r²SCAN run on tetragonal SnPd₁₄Sb [P4/mmm, #123] finished: shear modulus = 44.6 GPa, modulus of elasticity = 123 GPa, Poisson's ratio ν = 0.38, calculated density = 11.6 g/cm^3, inverse volume compressibility = 176 GPa, universal anisotropy = 1.7
r2SCAN+rVV10 run on triclinic C₂₀H₂₄BrNO₃ [P1, #1] finished: m*_DOS (electrons) = 5.2 mₑ, N_C (300 K) = 3e+20 cm⁻³, E_CB2 − E_CB1 = 0.32 eV, hole effective mass = 5.2 mₑ, m_dh* = 8.4 mₑ, valence-band effective DOS at 300 K = 6.1e+20 cm⁻³
r²SCAN run on hexagonal Ir₃NaB₂ [P6/mmm, #191] finished: D(E_F) = 0.36 per eV per atom
r²SCAN run on orthorhombic barium chromate [Pnma, #62] finished: C44 = 1.5 GPa, C55 = 29.2 GPa, C66 = 18.0 GPa
r²SCAN run on TiNi2Ir [P4/mmm] (remark: metallic, and in good metals electrons carry most of the heat) finished: B/G = 1.96, speed of longitudinal sound waves = 5.82 km/s, S-wave velocity V_S = 3.20 km/s, v_m = 3.57 km/s, Debye temperature = 458 K, minimum lattice thermal conductivity = 1.3 W/m-K
r²SCAN run on tetragonal Sn₄CuIr [I4₁/amd, #141] finished: plasma frequency = 4.61 eV, root-mean-square Fermi velocity = 7.51 ×10⁵ m/s, product of resistivity and mean free path = 18.5 ×10⁻¹⁶ Ω m², minimum plasma frequency = 4.60 eV, maximum plasma frequency = 4.61 eV, product of bulk resistivity and mean free path (ρ_0λ) along the optimal axis = 18.4 ×10⁻¹⁶ Ω m²
r²SCAN run on nadorite (PbSbO₂Cl) finished: B/G = 2.13, speed of longitudinal sound waves = 3.63 km/s, S-wave velocity V_S = 1.95 km/s, v_m = 2.18 km/s, Debye temperature = 243 K, minimum lattice thermal conductivity = 0.59 W/m-K
r²SCAN run on SrZnGe [P63/mmc] finished: minimum Zn–Ge interatomic distance = 2.51 Å, minimum Sr–Zn interatomic distance = 3.37 Å